[optB88-vdW//rev-vdW-DF2] the reaction MoCp(NO)* → Mo(Cp)* + NO* on Mo(110) (remark: this method puts whole depositions too far uphill): ΔE_rxn (species adsorbed separately) = 0.25 eV
[r2SCAN+rVV10] OH-covered m-HfO2(-111) (terminal hydroxyls: 2.3 nm⁻², bridging hydroxyls: 2.3 nm⁻²), reaction Hf(NMe2)4 → HfC6H18N3* + C2H6N(H)* (in which the surface's O-H bond parts, with what it took from the surface in brackets; Hf(NMe2)4 = tetrakis(dimethylamido)hafnium), 1.31 nm² surface unit cell (remark: not checked against measurements): energy change from isolated reactants to adsorbed products, surface annealed = -4.97 eV
[RPBE//rev-vdW-DF2] CCO(ads) → C2(ads) + O(ads) on Rh(111) at an O precoverage of 7.9 nm⁻², 1.01 nm² surface supercell (remark: not checked against measurements; the layer rearranges into a higher form than its reference, and a lower one may exist; the search may have missed a lower arrangement of the layer): ΔE_rxn (species adsorbed separately) = 3.26 eV
[optB88-vdW//rev-vdW-DF2] ring-to-chain isomerization of adsorbed C6 on Si-terminated TaSi2(10-12), chain-C6: a chain of bare carbon atoms, ring-C6: a ring of bare carbon atoms (remark: not checked against measurements; the surface itself rearranges): ΔE_rxn (species adsorbed separately) = -1.07 eV
[rev-vdW-DF2] the reaction TiI4* + SiCl3* → TiI3* + SiCl3I* on Si-terminated C54-TiSi2(111) (remark: this method puts whole depositions too far uphill): ΔE_rxn (species adsorbed separately) = 0.46 eV
[r2SCAN+rVV10] clean copper (111) surface, reaction [C4H9S]* + SiH2I2 → I* + [C4H9S]SiH2I* at a full inhibitor layer of butanethiol (bound by BuSH → C4H9S* + ½ H2; 6.1 per nm²), 1.48 nm² surface unit cell (remark: not checked against measurements; a product has no bond to the surface, and might desorb): ΔE_rxn (separated reactants → adsorbed products) = 0.42 eV
[optB88-vdW//rev-vdW-DF2] the reaction SiH2I* → SiH2* + I* on Ni/Si-terminated NiSi(111) (remark: not checked against measurements): ΔE_rxn (species adsorbed separately) = -0.51 eV
[HSE06-D3(BJ)//r2SCAN+rVV10] a-Si2N2O surface with 1.7 NH2 nm⁻², 3.4 OH nm⁻² and 3.4 NH nm⁻², reaction N-H* + PCl3 → N-PCl2* + HCl, 1.18 nm² surface unit cell (remark: not checked against measurements; its edge-sharing tetrahedra may be unusually reactive; one patch of a glass that a learned potential made; the slab has a lower form): energy of the separated products relative to the separated reactants = -0.34 eV
[RPBE//rev-vdW-DF2] CHC* dissociation into CH* and C* on the Si-terminated NbSi2(10-12) surface (remark: not checked against measurements): ΔE_rxn (species adsorbed separately) = 0.49 eV
[HSE06-D3(BJ)//r2SCAN+rVV10] Si0.5Ge0.5(100)(2×1) with one Cl per dimer atom, etch step (*Si)SiCl3 + HCl(g) → *SiH + SiCl4(g) (HCl breaking the last Si-Si back bond; once the site has reacted with 2 Cl2), surface unit cell of 1.22 nm² (remark: not checked against measurements; includes the strain of a crowded layer; one random arrangement of the alloy; other bonds change too): net reaction energy including product desorption, relative to the separated reactants = -2.53 eV, ΔE_rxn (separated reactants → adsorbed products, before desorption) = -2.90 eV, product desorption energy = 0.38 eV
[optB88-vdW//rev-vdW-DF2] the reaction CH3C(C)C(C)CH3* + O* → CH3C(C)C(C)CH2* + OH* on Ru(10-11) (remark: not checked against measurements): ΔE_rxn (species adsorbed separately) = 0.74 eV
[RPBE//rev-vdW-DF2] surface reaction CHCC_ads → CH_ads + C2_ads at the Al/Ni-terminated (110) surface of NiAl (remark: not checked against measurements): ΔE_rxn (species adsorbed separately) = 0.15 eV
[rev-vdW-DF2] elementary step CCHCH2CHCCH2CH2CHO* + * → CCHCH2CHCCH2CH2CO* + H* on Ir(111) (remark: not checked against measurements): ΔE_rxn (species adsorbed separately) = -0.78 eV
[optB88-vdW//rev-vdW-DF2] Rh(CH2CHCH2)2* + H* → Rh(CH2CHCH2)* + CH3CHCH2* step on the (110) surface of RhAl with mixed Al/Rh termination (remark: this method puts whole depositions too far uphill): ΔE_rxn (species adsorbed separately) = 0.01 eV
[HSE06-D3(BJ)//r2SCAN+rVV10] amorphous SiO2 with 4.1 OH per 100 Å² of surface, reaction [C6H4N3]* + Hf(NMe2)4 → NMe2* + [C6H4N3]Hf(NMe2)3 (Hf(NMe2)4 = tetrakis(dimethylamido)hafnium) at a full inhibitor layer of benzotriazole (bound by benzotriazole + OH* → C6H4N3* + H2O; 2.1 per nm²), less one molecule per cell,, 1.45 nm² surface unit cell (remark: not checked against measurements; one patch of a glass that a learned potential made; the reference layer relaxed to a lower form; the slab has a lower form): ΔE_rxn (separated reactants → adsorbed products) = -1.84 eV, energy of the separated products relative to the separated reactants = -0.30 eV
[rev-vdW-DF2//r2SCAN+rVV10] bare W(110), reaction Zr(NMe2)4 → C8H23N4Zr* + H* (by C-H scission; Zr(NMe2)4 = tetrakis(dimethylamido)zirconium) at a full inhibitor layer of bis(dimethylamino)dimethylsilane (bound by SiMe2(NMe2)2 → SiC4H12N* + C2H6N*; 1.3 per nm²), 1.48 nm² cell (remark: not checked against measurements; other bonds change too): ΔE_rxn (separated reactants → adsorbed products) = 0.01 eV
[rev-vdW-DF2//r2SCAN+rVV10] a-MoO3 with 4.1 OH/nm² (Mo native oxide model), reaction EtOH → OEt* + H* (by O-H scission; EtOH = ethanol), 1.46 nm² surface unit cell (remark: not checked against measurements; one patch of a glass that a learned potential made): ΔE_rxn (separated reactants → adsorbed products) = -0.76 eV
[PBE0-D3(BJ) on r2SCAN+rVV10 geometries] Y2Si2O7 glass, reaction Y-O + H2O → Y-OH + H-O of one molecule with one Y-O bond, one typical reaction site, bond length 2.31 Å, first shell of the attacked Y: 7 O, of the leaving O: 1 Si and 2 Y at 87° and 127° to the bond (remark: the same calculation in r2SCAN+rVV10 missed its lab check on reaction energies; a learned potential made the glass; other bonds change too; the search is unsure in glasses with a metal; the attacked bond doesn't fully break): reaction energy relative to the gas-phase molecule and the pristine glass (negative = exothermic) = 0.16 eV
[rev-vdW-DF2] I ligand detachment on Al-terminated Al3Ta(110) (Al(CH3CH(CH2)CH3)I → Al(CH3CH(CH2)CH3) + I, all species adsorbed) (remark: this method puts whole depositions too far uphill): ΔE_rxn (species adsorbed separately) = 0.31 eV
[HSE06-D3(BJ)//r2SCAN+rVV10] Si(111):H with one H per top Si, etch step (*Si)Si(OH)3 + OH(g) → *Si• + Si(OH)4(g) (OH• breaking the last Si-Si back bond; once the site has reacted with 2 H2O), surface unit cell of 1.15 nm² (remark: not checked against measurements): net reaction energy including product desorption, relative to the separated reactants = -3.36 eV
[r2SCAN+rVV10//rev-vdW-DF2] reaction SiHBr2* → SiBr2* + H* on Si-terminated ZrSi2(021) (axes c < a < b) (remark: not checked against measurements): ΔE_rxn (species adsorbed separately) = -0.49 eV
[optB88-vdW//rev-vdW-DF2] the reaction SiCl2CH2CHCH2* → CH2CHCH2* + SiCl2* on Si-terminated CoSi2(111) (remark: not checked against measurements): ΔE_rxn (species adsorbed separately) = 0.23 eV
[RPBE//rev-vdW-DF2] the reaction CHCHCHCH* → CHCHCH* + CH* on Al-terminated θ-CuAl2(001) (remark: not checked against measurements): ΔE_rxn (species adsorbed separately) = -0.67 eV
[optB88-vdW//rev-vdW-DF2] elementary step CH3N(CH2)NH2* → CH3NCH2* + NH2* on the Mo/N termination of β-Mo2N(001) (remark: not checked against measurements): ΔE_rxn (species adsorbed separately) = -1.94 eV